DFT results

r²SCAN+U run on KNiPO4 [Pna21, No. 33], (100) slab finished: γ_surf = 0.48 J m-2
Boltzmann equation in r²SCAN, with Sb's mass set to 248 run on Sr2Ca2Sb2O [I4/mmm], temperature: 300, mass of: Sb, mass: 248.0 finished: share of κ_lat due to interband phonon tunnelling at 300 K (r2SCAN, Boltzmann equation, mass substitution on one element) = 3.46 %, r2SCAN BTE 4ph share of heat-carrying phonon scattering at T = 300 K with mass substitution on one element = 11.9 %, phonon MFP at 50% κ_L accumulation at 300 K from the r2SCAN BTE with the atomic mass of one element modified = 31.7 nm, κ_ph,a (300 K, r2SCAN BTE, modified mass for one atomic species) = 3.87 W/(m K), κ_l,b (300 K, BTE, r2SCAN, mass substitution on one element) = 3.87 W/(m K), κ_ph ∥ c (300 K, phonon BTE, DFT-r2SCAN, modified mass for one element) = 1.70 W/(m K)